formula, system, functional, remark, adsorption energy (negative if bound) [eV]
"SiH2(NEt2)2 adsorbed on fluorinated bixbyite In2O3(111), with 3.4 bridging F per nm²", "coverage 0.56 per nm², intact", r²SCAN+rVV10, "not checked against measurements; at best metastable, as a reacted form is lower in r2SCAN+rVV10; a bond of the surface opens", -1.96